Formula; Symmetry; Case; Functional; Remark; Result
orthorhombic tritantalum pentanitride; -; Sn(Ta) (site 2 of 2), 8.33% Sn doping; r2SCAN meta-GGA; -; "theoretical widest band gap in the vicinity of the Fermi level 1.831 eV; theoretical HOMO-LUMO energy gap ΔEHL 0.000 eV"
trigonal Ba6 Pt1 Sb2; P31m, trigonal; As(Sb), 1 in every 6 substituted; HSE06 hybrid DFT; -; DOS within ~0.4 eV of EF 0.704 states/eV per atom
cubic Ag1 Pd1 Sc2; Fm-3m, cubic; -; PET-OMAD-S (machine-learned potential); -; bulk modulus K 101 GPa
hexagonal Co6 Hf1 Si6; P6/mmm, hexagonal; Fe(Co), 16.7% Fe doping; DFT (PBEsol); -; "DOS within ~0.4 eV of EF 0.711 states/eV per atom; DOS spin polarization near EF -3.01 %; total magnetization of the cell 0.166 μB; largest atomic spin magnetic moment 0.124 μB"
Pt7Ni4; P-1; (100) surface, 13.6 Å film; r2SCAN meta-GGA; -; "DOS within ~0.2 eV of EF 0.814 states/eV per atom; DOS spin polarization near EF -40.71 %; largest atomic spin magnetic moment 1.148 μB"
triclinic disilver dimolybdate; -; Hg(Ag) (5-fold site), 1 in every 8 substituted; SCAN+rVV10; doubtful; total magnetization of the cell 1 μB
SrAuAs; P63/mmc; -; DFT (PBEsol); -; theoretical HOMO-LUMO energy gap ΔEHL 0.000 eV
tetragonal Au1 Zr1; P4/nmm, tetragonal; Pd(Au), 1 in every 16 substituted; MACE-MPA-0 (machine-learned potential); -; substitution energy -0.23 eV
tetragonal Al4 Cu1 Ni5; P4/mmm, tetragonal; (110) surface plane, 8.1 Å thick; optPBE-vdW; doubtful; DOS within ~0.2 eV of EF 0.528 states/eV per atom
tetragonal In1 Rh2 Sn1; I4/mmm, tetragonal; -; WC; -; formation energy from the elements -0.35 eV/atom
triclinic Au1 Ga1 Te3; P-1, triclinic; (010) surface plane, 12.8 Å thick; DFT-LDA; -; electron affinity (EA) 4.63 eV
cubic Fe8 Mn3 Si5; Pm-3m, cubic; Si(Fe) (q = 0), relative to the pure elements, supercell of 32 atoms; PET-OMat-S (machine-learned potential); -; formation enthalpy 1.64 eV
tetragonal Ti1 V3; P4/nmm, tetragonal; (101) surface plane, 8.7 Å thick; DFT (PBEsol); -; surface energy per unit area 2.59 J m⁻²
rhombohedral Mn1 N2 Sc6 Zn1; R32, rhombohedral; -; HSE06 hybrid DFT; doubtful: it includes the strain energy of another functional's geometry; formation energy referenced to the R-3c phases of Sc3ZnN and Sc3MnN 10.35 meV atom⁻¹
orthorhombic Al2 As2 In2 P1 Sb1; Cmm2, orthorhombic; -; DFT (PBEsol); -; formation energy from the elements -0.23 eV/atom
NiCr2TiO6; R3; Nb substituting for Ti, 1 in 4; DFT (PBEsol); -; "total magnetization of the cell 17 μB; largest atomic spin magnetic moment 2.484 μB"
Zr3RuO; -; (110) film, about 9 Å thick (on the ordered crystal's own axes), with Sn for the outermost Zr; HSE06 hybrid DFT; -; theoretical energy band gap 0.00 eV
cubic Ag1 Ni4 S8; F-43m, cubic; (001) surface plane, 14.4 Å thick; MS-B86bl; -; theoretical energy band gap 0.00 eV
rhombohedral Cu1 K2 P2 Rb3; R-3m, rhombohedral; -; DFT (PBEsol); -; "Voigt–Reuss–Hill shear modulus 9.51 GPa; Young's modulus (Voigt–Reuss–Hill average) 24.65 GPa; elastic constant C11 37.84 GPa; elastic constant C12 14.86 GPa; elastic constant C13 5.55 GPa; elastic constant C33 53.48 GPa"
ZrPdAg; P63/mmc; (11-20) surface, 9.4 Å film; r2SCAN meta-GGA; -; DOS within ~0.2 eV of EF 0.860 states/eV per atom
tetragonal At1 N1 Th1; P4/nmm, tetragonal; 2D slab, 3-layer-thick film; r2SCAN+rVV10; -; harmonic mean of the directional hole effective masses 0.364 m0
orthorhombic Bi3 Cs4 Tl1; Pmm2, orthorhombic; -; r2SCAN meta-GGA; -; "a 4.853 angstrom; b-axis length 6.068 angstrom; cell parameter along the c axis 14.14 angstrom"
cubic Al1 Cu1 Pd1 Rh1; F-43m, cubic; Vac(Rh) (q = 0), calculated in a cell of 32 atoms; r2SCAN meta-GGA; -; DOS within ~0.4 eV of EF 0.295 states/eV per atom
CaCu4Zn4; I4/m; (101) surface, 7.6 Å film; DFT-LDA; -; WF 4.25 eV